rhombohedral TlIrCl6 (R-3m, #166) by r2SCAN+rVV10 => occupied Cl 3p band center relative to the valence band maximum -2.98 eV
monoclinic Rb2CaUSe4 (P2/m, #10) by r2SCAN+rVV10 => occupied Se 4p band center relative to the valence band maximum -2.37 eV
monoclinic TlCd2InCl8 (C2/m, #12) by r2SCAN+rVV10 => occupied In 5s band center relative to the valence band maximum -6.82 eV, number of electrons in occupied 5p states per In atom 1.4, number of electrons in occupied 3p states per Cl atom 5.5, occupied Cl 3p band center relative to the valence band maximum -1.82 eV
Cs2Pu3S6 (C2/m) by r2SCAN+rVV10 => occupied S 3p band center relative to the valence band maximum -2.68 eV
monoclinic K2TlCrBr6 (P2_1/c, #14) by r2SCAN+U+rVV10 => occupied Cr 3d band center relative to the valence band maximum -2.36 eV, number of electrons in occupied 4p states per Br atom 5.5, occupied Br 4p band center relative to the valence band maximum -1.73 eV
CdGa4As4Se (R3m) by r2SCAN => occupied As 4s band center relative to the valence band maximum -10.89 eV, number of electrons in occupied 4p states per As atom 3.7, occupied As 4p band center relative to the valence band maximum -2.88 eV, number of electrons in occupied 4p states per Se atom 5.0, occupied Se 4p band center relative to the valence band maximum -2.84 eV
monoclinic K3Ca2USe6 (C2/m, #12) by r2SCAN+rVV10 => occupied Se 4p band center relative to the valence band maximum -1.34 eV
tetragonal Ag2AuPSe4 (I-4, #82) by r2SCAN+rVV10 => occupied Se 4p band center relative to the valence band maximum -3.43 eV
rhombohedral Tl3Sc3NpSe8 (R-3m, #166) by r2SCAN+rVV10 => occupied Np 5f band center relative to the valence band maximum -1.23 eV, number of electrons in occupied 4p states per Se atom 4.6, occupied Se 4p band center relative to the valence band maximum -2.62 eV
tetragonal Rb2AsI5 (I4mm, #107) by r2SCAN+rVV10 => occupied I 5p band center relative to the valence band maximum -1.33 eV
monoclinic CsBaPSe4 (P2_1/m, #11) by r2SCAN+rVV10 => occupied Se 4p band center relative to the valence band maximum -1.83 eV
tetragonal KGdSe4 (P4/nbm, #125) by r2SCAN+rVV10 => occupied Se 4p band center relative to the valence band maximum -3.11 eV
tetragonal FeIn2Te4 (I-42m, #121) by r2SCAN+rVV10 => occupied Te 5s band center relative to the valence band maximum -11.06 eV, number of electrons in occupied 5p states per Te atom 4.4, occupied Te 5p band center relative to the valence band maximum -2.46 eV
tetragonal Rb2YbCdAs2 (P-4m2, #115) by r2SCAN+rVV10 => occupied Cd 4d band center relative to the valence band maximum -9.49 eV, number of electrons in occupied 4s states per As atom 1.6, occupied As 4s band center relative to the valence band maximum -10.80 eV, number of electrons in occupied 4p states per As atom 4.3, occupied As 4p band center relative to the valence band maximum -2.53 eV
monoclinic Al2Te2IBr (Cm, #8) by r2SCAN+rVV10 => occupied I 5p band center relative to the valence band maximum -1.57 eV, number of electrons in occupied 4p states per Br atom 5.4, occupied Br 4p band center relative to the valence band maximum -2.31 eV
orthorhombic FrLa2CuS4 (Cmcm, #63) by r2SCAN+rVV10 => occupied S 3p band center relative to the valence band maximum -2.59 eV
TlAgCu2Br4 (I222) by r2SCAN+rVV10 => occupied Cu 3d band center relative to the valence band maximum -1.40 eV, number of electrons in occupied 4p states per Br atom 5.5, occupied Br 4p band center relative to the valence band maximum -3.53 eV
orthorhombic Bi2SeS2 (Immm, #71) by r2SCAN+rVV10 => occupied S 3p band center relative to the valence band maximum -2.50 eV
orthorhombic RbCeNiS3 (Cmcm, #63) by r2SCAN+rVV10 => occupied Ni 3d band center relative to the valence band maximum -1.70 eV, number of electrons in occupied 3p states per S atom 4.7, occupied S 3p band center relative to the valence band maximum -2.91 eV
cubic Cs2TlInCl6 (Fm-3m, #225) by r2SCAN+rVV10 => occupied In 5s band center relative to the valence band maximum -7.10 eV, number of electrons in occupied 5p states per In atom 1.5, number of electrons in occupied 3p states per Cl atom 5.5, occupied Cl 3p band center relative to the valence band maximum -2.21 eV
orthorhombic LiBaPuTe3 (Cmcm, #63) by r2SCAN+rVV10 => occupied Te 5s band center relative to the valence band maximum -10.29 eV, number of electrons in occupied 5p states per Te atom 4.8, occupied Te 5p band center relative to the valence band maximum -1.92 eV
CsTl2Sn2Cl7 (Imm2) by r2SCAN+rVV10 => occupied Sn 5s band center relative to the valence band maximum -5.16 eV, number of electrons in occupied 5p states per Sn atom 1.5, number of electrons in occupied 3p states per Cl atom 5.5, occupied Cl 3p band center relative to the valence band maximum -2.95 eV
tetragonal KInCl2 (P4/mmm, #123) by r2SCAN+rVV10 => occupied Cl 3p band center relative to the valence band maximum -3.59 eV
triclinic BaCu2P2Se6 (P-1, #2) by r2SCAN+rVV10 => occupied Se 4p band center relative to the valence band maximum -2.84 eV